Computed values

Zn adatom on Rh(110)
functional: DFT (PBEsol)
shortest adatom–Rh bond length at the saddle point of the hop with the lowest activation energy: 2.40 angstrom
hTS of the easiest hop (zero at the clean surface's outermost atom): 1.29 angstrom
Bader charge at the transition state for the most favourable hop: 0.33 e
absolute Hirshfeld spin moment of the adatom at the saddle point of the easiest hop: 0.00 Bohr magnetons